## Pu2Br8F (C2/m)
r²SCAN+rVV10 results
formation enthalpy: -1.53 eV atom⁻¹

## Ag6AuSn (Pmm2)
r2SCAN results
formation enthalpy: -0.01 eV atom⁻¹

## Hf4ZnSnC2 (P-6m2)
r2SCAN results
formation enthalpy: -0.73 eV atom⁻¹

## Ca3Ag4Zn2 (C2/m)
r2SCAN results
formation enthalpy: -0.28 eV atom⁻¹

## potassium tetracyanothallate(III) (I4_1/a)
r2SCAN results
formation enthalpy: 0.34 eV atom⁻¹

## CeUSbN2 (I4mm)
r2SCAN results
formation enthalpy: -1.55 eV atom⁻¹

## Sc2Ni2In (P4/mbm)
r2SCAN results
formation enthalpy: -0.53 eV atom⁻¹

## ScZrRuIr (F-43m)
r2SCAN results
formation enthalpy: -0.93 eV atom⁻¹

## RbK2GaAs2 (Ibam)
r²SCAN+rVV10 results
formation enthalpy: -0.57 eV atom⁻¹

## Sb (Imm2)
r²SCAN+rVV10 results
formation enthalpy: 0.14 eV atom⁻¹
observed: Sb (amorphous, IV, explosive): formation enthalpy 2.54 kcal/mol (298 K, relative to crystalline Sb III)

## AgPdBr5 (C2/c)
r²SCAN+rVV10 results
formation enthalpy: -0.30 eV atom⁻¹

## Sc6NbO12 (R-3)
r2SCAN results
formation enthalpy: -3.53 eV atom⁻¹

## Ni20Sn3B6 (Fm-3m)
r2SCAN results
formation enthalpy: -0.25 eV atom⁻¹

## YAu2Ga2 (I4/mmm)
r2SCAN results
formation enthalpy: -0.64 eV atom⁻¹

## Ir3B2 (Imma)
r2SCAN results
formation enthalpy: -0.24 eV atom⁻¹

## Pt3CuBe2 (P4/mmm)
r2SCAN results
formation enthalpy: -0.61 eV atom⁻¹

## C20H12N4NiS8 (P-1)
r²SCAN+rVV10 results
formation enthalpy: 0.14 eV atom⁻¹

## Rb2H2Se (C2/c)
r²SCAN+rVV10 results
formation enthalpy: -0.78 eV atom⁻¹

## LaIr3Pt2 (P6/mmm)
r2SCAN results
formation enthalpy: -0.56 eV atom⁻¹

## ScTa2Mn9 (R-3m)
r2SCAN results
formation enthalpy: -0.01 eV atom⁻¹

## NaLaCr2O8 (I-4m2)
r2SCAN results
formation enthalpy: -2.41 eV atom⁻¹

## Ba2RhPtSn4 (Amm2)
r2SCAN results
formation enthalpy: -0.76 eV atom⁻¹

## Ca3Au4Si2 (C2/m)
r2SCAN results
formation enthalpy: -0.72 eV atom⁻¹

## K2Ge(IO3)6 (R-3)
r2SCAN results
formation enthalpy: -0.72 eV atom⁻¹